First-principles data

rev-vdW-DF2 run on substitutional Cu impurity at a lattice site 1.8 Å beneath the (100) surface of Ir (remark: this method missed its lab check on pure metals; the real surface reconstructs, unlike this one) finished: substitution energy of Cu for Ir relative to bulk Cu and bulk Ir = 0.59 eV, E_seg (vs. equivalent site 3.8 Å deep, negative when this site is preferred) = 0.06 eV
rev-vdW-DF2 run on substitutional Zn impurity at a lattice site 4.6 Å beneath the (100) surface of Mo (remark: this method missed its lab check on pure metals) finished: substitution energy of Zn for Mo relative to bulk Zn and bulk Mo = 0.87 eV
RPBE on rescaled rev-vdW-DF2 geometries run on Ni in place of one W atom 4.4 Å below the W(110) surface (remark: the same calculation in rev-vdW-DF2 missed its lab check on pure metals) finished: ΔE_subst with ferromagnetic Ni(s) as source and W(s) as sink = 1.05 eV
r2SCAN+rVV10 on rescaled rev-vdW-DF2 geometries run on niobium incorporated at one Si lattice site 4.5 Å beneath the CoSi₂(111) surface (Si-terminated) (remark: the same calculation in rev-vdW-DF2 missed its lab check on pure metals; the thin clean slab is slightly more stable with its upper planes slid) finished: substitution energy of Nb for Si relative to bulk Nb and bulk Si = 0.65 eV, E_seg (vs. equivalent site 6.1 Å deep, negative when this site is preferred) = 0.04 eV
rev-vdW-DF2 run on Sb in place of one Al atom 5.3 Å below the Al-terminated Al3Ta(110) surface (remark: this method missed its lab check on pure metals) finished: substitution energy of Sb for Al (Sb referenced to gas-phase SbH₃ minus 3/2 H₂, Al to solid Al) = -0.04 eV
r2SCAN+rVV10 on rescaled rev-vdW-DF2 geometries run on single I-for-Ru substitution 1.3 Å under the terminating Al plane of RuAl(100) (remark: the same calculation in rev-vdW-DF2 missed its lab check on pure metals; metastable, as the impurity lies over 1 eV lower away from the site) finished: I_Ru defect formation energy with chemical potentials fixed by gas-phase HI minus ½ H₂ for I and the elemental solid for Ru = 5.27 eV, E_seg (vs. equivalent site 4.3 Å deep, negative when this site is preferred) = 1.19 eV
BEEF-vdW on rescaled rev-vdW-DF2 geometries run on Br in place of one Ni atom 4.0 Å below the Ni/Si-terminated NiSi(111) surface, axes b < a < c (remark: the same calculation in rev-vdW-DF2 missed its lab check on pure metals; metastable, as a structure with a displaced host atom lies over 1 eV lower) finished: substitutional defect formation energy E_f (Br source: gaseous HBr − ½ H₂, Ni sink: ferromagnetic solid Ni) = 5.43 eV
BEEF-vdW on rescaled rev-vdW-DF2 geometries run on boron substituted for one titanium atom lying 4.2 Å beneath the aluminum-terminated (110) surface of gamma TiAl, indices of the four-atom cell (remark: the same calculation in rev-vdW-DF2 missed its lab check on pure metals) finished: substitution energy of B for Ti (B referenced to gas-phase BH₃ minus 3/2 H₂, Ti to solid Ti) = 0.92 eV